Calculated properties

According to DFT (LDA), tetragonal AgCuAl<sub>2</sub>Te<sub>4</sub> (I-42m) has a volume of 27.4 Å^3/atom.

At the DFT-HSE06 level, N substituting for O (next to 1 Zn) in Sr2ZnO3 (Immm) (1 in 15) shows a unit cell dimension a of 3.497 Å, a unit cell dimension b of 4.000 Å, a cell parameter along the c axis of 12.96 Å, an average distance from the dopant atom to the nearest neighboring atom of 1.931 Å and a relative variation of the volume per atom of 1.134 %.

According to DFT-PBEsol, tetragonal ordered MgS<sub>0.5</sub>Te<sub>0.5</sub> (I-42d) has a formation energy from the elements of -1.10 eV per atom.

According to SCAN+rVV10, a neutral P-site vacancy (site 3 of 3) in orthorhombic Ga<sub>6</sub>P<sub>3</sub>As<sub>2</sub>Sb (Pmm2) (24-atom host supercell, chemical potentials taken from the elemental phases) (remark: doubtful: it includes the strain energy of another functional's geometry) has an E<sub>f</sub> of 2.88 eV.

At the DFT-r2SCAN level, an Ag dopant on a Fe site (13-fold site) in epsilon-Fe<sub>5</sub>Al<sub>8</sub> (1 of 10 replaced) shows an energy of substitution of 1.00 eV.

At the r2SCAN+rVV10 level, 1T'-WTe2 (P21/m) shows a near-Fermi-level density of states (DOS, window half-width ≈ 0.4 eV) of 0.222 states/eV per atom.

At the DFT (LDA) level, tetragonal CoIn<sub>3</sub> (P4<sub>2</sub>/mnm) (remark: doubtful: the average over energy may be far from the value at the Fermi level itself, and can even change the other way) shows a near-Fermi-level density of states (DOS, window half-width ≈ 0.4 eV) of 0.479 states/eV per atom.

At the BLYP level, the (110) surface of SnGe3 (Pmm2) (10.6 Å film, hydrogen-capped) shows an EA of 3.45 eV.

At the DFT-HSE06 level, the (110) facet of tetragonal CoNi<sub>5</sub> (P4/mmm) (3.5 Å thick layer) (remark: doubtful: the run may have ended in a false, metastable or unconverged electronic or spin state) shows a near-Fermi-level density of states (DOS, window half-width ≈ 0.2 eV) of 0.227 states/eV per atom, a degree of spin polarisation around E<sub>F</sub> of 0.57 % and a maximum site-projected spin moment of 2.276 Bohr magnetons.

At the DFT-HSE06 level, the (100) facet of tetragonal ordered SrZr<sub>0.5</sub>Ti<sub>0.5</sub>O<sub>3</sub> (I4/m) (5.6 Å thick layer) shows an EA of 1.36 eV.

At the TASK level, triclinic Ba<sub>2</sub>MnAs<sub>2</sub>O<sub>8</sub> (P-1) shows a maximum site-projected spin moment of 4.620 Bohr magnetons.

According to BEEF-vdW, a Hf dopant on a La site in tetragonal SrLaRu<sub>2</sub>Ge<sub>2</sub> (P4mm) (1 of 4 replaced) has an energy of substitution of 0.99 eV.

At the HISS level, the (100) facet of monoclinic RbZnInAs<sub>2</sub> (C2/m) (6.7 Å thick layer) shows a calculated band-gap energy of 1.13 eV.

At the MVS level, triclinic MgZr<sub>5</sub>In<sub>6</sub> (P-1) shows a near-Fermi-level density of states (DOS, window half-width ≈ 0.4 eV) of 0.546 states/eV per atom.

According to N12, a Nb dopant on a Ta site in a sheet of Ta<sub>2</sub>CS<sub>2</sub> (1 of 14 replaced) has a near-Fermi-level density of states (DOS, window half-width ≈ 0.4 eV) of 0.275 states/eV per atom.

According to DFT-HSE06, a Bi dopant on a Si site in hexagonal YSi<sub>2</sub> (P6/mmm) (1 of 16 replaced) (remark: doubtful: it includes the strain energy of another functional's geometry) has an energy of substitution of 1.98 eV.